Task: estimate the HSE06 hybrid DFT result for Se incorporated on the O sublattice in HfSiO4 (hafnium silicate) in I41/amd (Δμ_i = 0 for all elements, relative to the elemental phases) (remark: not checked against measurements).
Answer: formation energy with Fermi level in mid gap 7.30 eV, most stable charge with Fermi level in mid gap 0.00 e, formation energy with Fermi level at valence band top (charge +4) -0.64 eV, formation energy with Fermi level at valence band top (charge +2) 3.16 eV, formation energy with Fermi level at valence band top (charge +1) 5.15 eV and formation energy with Fermi level at valence band top (charge 0) 7.30 eV

Q: What does rev-vdW-DF2 with HSE06 band edges give for vanadium (V, which isn't a vacancy) on Sb's site in BiSbTe3 in P2/m (an ordered alloy, with the pure elements as reservoirs) (remark: an unsure finite-size correction; not checked against measurements)?
A: The formation energy with Fermi level in mid gap is 0.14 eV and the most stable charge with Fermi level in mid gap is -1 e.

Task: estimate the rev-vdW-DF2 with HSE06 band edges result for Si incorporated on the O sublattice in monoclinic gallium(III) oxide (4i lattice site bonded to 3 Ga, mean bond length 1.87 Å, formation energies referenced to the elements in their standard phases) (remark: a lower state may be missing; an unsure finite-size correction; not checked against measurements).
Answer: formation energy with Fermi level in mid gap 2.44 eV and most stable charge with Fermi level in mid gap 4 e

Task: estimate the rev-vdW-DF2 with HSE06 band edges result for Se incorporated on the P sublattice in AlInP2 in P-4m2 (Δμ_i = 0 for all elements, relative to the elemental phases) (remark: not checked against measurements).
Answer: formation energy with Fermi level in mid gap -0.16 eV and most stable charge with Fermi level in mid gap 1 e

Task: estimate the rev-vdW-DF2 with HSE06 band edges result for a F interstitial defect in ZnMgSe2 in P-4m2 (ordered compound, μ_i set to the pure elements) (remark: a lower state may be missing; not checked against measurements).
Answer: formation energy with Fermi level in mid gap -2.98 eV and most stable charge with Fermi level in mid gap -1 e

Q: What does HSE06 hybrid DFT give for interstitial Mg in 3R-MoS2 in R3m (with the pure elements as reservoirs) (remark: a lower state may be missing; not checked against measurements)?
A: The formation energy with Fermi level in mid gap is -0.14 eV.

Task: estimate the r2SCAN+rVV10 with HSE06 band edges result for Te on Se's site in alpha-GeSe in Pnma (with the pure elements as reservoirs) (remark: not checked against measurements).
Answer: formation energy with Fermi level in mid gap 0.53 eV and most stable charge with Fermi level in mid gap 0.00 e

Q: What does r2SCAN with HSE06 band edges give for Re on Zr's site in ZrSiO4 in I41/amd (with the pure elements as reservoirs) (remark: not checked against measurements)?
A: The formation energy with Fermi level in mid gap is 9.49 eV and the most stable charge with Fermi level in mid gap is 0.00 e.

Task: estimate the r2SCAN with HSE06 band edges result for Fe incorporated on the Zr sublattice in t-zirconium dioxide (Δμ_i = 0 for all elements, relative to the elemental phases) (remark: not checked against measurements).
Answer: formation energy with Fermi level in mid gap 6.94 eV and most stable charge with Fermi level in mid gap -1 e

Task: estimate the HSE06 hybrid DFT result for Re incorporated on the Ga sublattice in AlGa3P4 in P-43m (ordered compound, μ_i set to the pure elements) (remark: a hybrid suits this metal reservoir poorly; not checked against measurements).
Answer: formation energy with Fermi level in mid gap 2.76 eV, most stable charge with Fermi level in mid gap 0.00 e, formation energy with Fermi level at valence band top (charge +2) 2.13 eV, formation energy with Fermi level at valence band top (charge +1) 2.17 eV, formation energy with Fermi level at valence band top (charge 0) 2.76 eV and formation energy with Fermi level at valence band top (charge -1) 4.63 eV

Q: What does r2SCAN with HSE06 band edges give for an Ar interstitial defect in ceria (cerium dioxide) in Fm-3m (Δμ_i = 0 for all elements, relative to the elemental phases) (remark: a lower state may be missing; not checked against measurements)?
A: The formation energy with Fermi level in mid gap is 5.35 eV and the most stable charge with Fermi level in mid gap is 0.00 e.

Task: estimate the HSE06 hybrid DFT result for Zn incorporated on the Ga sublattice in AlGaSb2 in P-4m2 (ordered compound, μ_i set to the pure elements) (remark: not checked against measurements).
Answer: formation energy with Fermi level in mid gap 0.23 eV, most stable charge with Fermi level in mid gap -1 e and formation energy with Fermi level at valence band top (charge -1) 0.78 eV